Computed values

We ran HISS on substitutional chromium in diamond (C) (N↑ − N↓ equivalent to 2 μB at q = 0 and 1 μB at q = -1) (remark: such values missed their lab check) and found that its emission width at 0 K (electron capture at charge 0) is 0.12 eV and its emission width at 0 K (hole capture at charge -1) is 0.12 eV.